DFT results

* clean (111) surface of copper, Al atom (in C2H6Al; bonded to 2 C, and to 3 Cu of the surface) of the adsorbed product of the step AlHMe2 → AlMe2* + H*, surface coverage 1.14 nm⁻²: r²SCAN ΔSCF on r²SCAN+rVV10 geometries (remark: not checked against measurements; the product may have lower forms) core-level Al 2p3/2 binding-energy shift (relative to Al bonded to H and 2 C in gaseous AlHMe2, after adding the adsorbate-free surface's work function) -2.49 eV, initial-state part of the Al 2p3/2 shift (relative to Al bonded to H and 2 C in gaseous AlHMe2, after adding the adsorbate-free surface's work function) 0.78 eV, final-state (screening) part of the Al 2p3/2 shift (relative to Al bonded to H and 2 C in gaseous AlHMe2, after adding the adsorbate-free surface's work function) -3.27 eV
* amorphous Al2O3 with 7.2 OH per nm², surface Al atom (bonded to 5 O, and to O of the adsorbate; 1.9 Å below the adsorbate-free surface's top heavy atom) beside intact adsorbed Si(OEt)4, coverage 0.45 per nm²: r²SCAN ΔSCF on r²SCAN+rVV10 geometries (remark: its lab check passed, but had no case like this; one small patch, and a learned potential made the glass; the surface is metastable, as it has a lower form) core-level Al 2p3/2 binding-energy shift (relative to the substrate's own line) 0.76 eV, initial-state part of the Al 2p3/2 shift (relative to the substrate's own line) 0.66 eV, final-state (screening) part of the Al 2p3/2 shift (relative to the substrate's own line) 0.10 eV
* OH-covered 4H-SiC (0001) face (one OH per topmost silicon atom), Al atom (bonded to O and 2 C, and to O of the surface) of intact adsorbed AlMe2(OiPr), surface coverage 1.02 nm⁻²: HSE06 ΔSCF on r²SCAN+rVV10 geometries (remark: not checked against measurements; an idealized termination) core-level Al 2p3/2 binding-energy shift (relative to Al bonded to O and 2 C in gaseous AlMe2(OiPr)) -1.56 eV
* 1 ML H(fcc)/Ru(0001), Al atom (in a molecule with no bond to the surface; bonded to 3 C) of intact adsorbed AlEt3, surface coverage 0.99 nm⁻²: RPBE ΔSCF on r²SCAN+rVV10 geometries (remark: not checked against measurements; a charge-transfer final state, so the main line may lie higher) core-level Al 2p3/2 binding-energy shift (relative to Al bonded to 3 C in gaseous AlEt3, after adding the adsorbate-free surface's work function) -1.80 eV
* AlN(0001) with 75% F coverage relative to the top-layer Al sites, surface Al atom (bonded to F and 3 N; 1.7 Å below the adsorbate-free surface's top heavy atom) beside intact adsorbed HNMe2, surface coverage 1.00 nm⁻²: HSE06 ΔSCF on r²SCAN+rVV10 geometries (remark: its lab check passed, but had no case like this; the slab has an unscreened polarization field; the slab's own field lowers the top's lines by roughly 0.55 eV against the substrate's; a bond of the surface opens) core-level Al 2p3/2 binding-energy shift (relative to the substrate's own line) -0.27 eV
* clean Ge(100)-p(2×2) with buckled dimers, Al atom (bonded to 2 C and Cl, and to Ge of the surface) of intact adsorbed AlMe2Cl, surface coverage 0.78 nm⁻²: HSE06 ΔSCF on r²SCAN+rVV10 geometries (remark: not checked against measurements; at best metastable, as a reacted form is lower) core-level Al 2p3/2 binding-energy shift (relative to Al bonded to 2 C and Cl in gaseous AlMe2Cl) -2.83 eV
* a-Ta<sub>2</sub>O<sub>5</sub> (4.7 OH/nm²), Al atom (in C3H7AlO; bonded to O, and to 3 O of the surface) of the adsorbed product of the step O-H* + O-AlMe(OiPr)* → (O)2Al(OiPr)* + CH4 (earlier: AlMe2(OiPr) monomer binds at O-H and loses Me as CH4), surface coverage 0.79 nm⁻²: HSE06 ΔSCF on r²SCAN+rVV10 geometries (remark: not checked against measurements; one small patch, and a learned potential made the glass; the surface is metastable, as it has a lower form; the product may have lower forms) core-level Al 2p3/2 binding-energy shift (relative to Al bonded to O and 2 C in gaseous AlMe2(OiPr)) -0.01 eV
* chlorine-terminated (101) surface of α-cristobalite SiO<sub>2</sub> with 4.9 Cl atoms/nm², Al atom (in C2H6Al; bonded to 2 C, and to Cl of the surface) of reacted AlMe3 (split into C2H6AlCl (with Cl from the slab, with no bond to the surface) and CH3 (on Si)), surface coverage 0.61 nm⁻²: PBEsol ΔSCF on r²SCAN+rVV10 geometries (remark: not checked against measurements; other products may be lower) core-level Al 2p3/2 binding-energy shift (relative to Al bonded to 3 C in gaseous AlMe3) -0.11 eV
* (111) face of TiN with NH filling all positions of the missing next nitrogen layer, Al atom (bonded to 3 C, and to N of the surface) of intact adsorbed AlEt3, surface coverage 1.08 nm⁻²: RPBE ΔSCF on r²SCAN+rVV10 geometries (remark: not checked against measurements; an idealized termination; the hole is probably overscreened in this small cell) core-level Al 2p3/2 binding-energy shift (relative to Al bonded to 3 C in gaseous AlEt3, after adding the adsorbate-free surface's work function) -3.98 eV
* clean β-Ga<sub>2</sub>O<sub>3</sub>(010) slab, Al atom (in C4H10AlO; bonded to C and O, and to 3 O of the surface) of reacted AlMe2(OiPr) (split into C4H10AlO (on Ga and O) and CH3 (on Ga)), surface coverage 0.73 nm⁻²: PBEsol ΔSCF on r²SCAN+rVV10 geometries (remark: not checked against measurements; the surface is metastable, as it has a lower form; other products may be lower) core-level Al 2p3/2 binding-energy shift (relative to Al bonded to O and 2 C in gaseous AlMe2(OiPr)) -0.45 eV